DFT results

When Ir₂PtTiSi₄ in No. 6 (pressure: 10 GPa) is calculated with revPBE, the calculated band gap is 0.00 eV.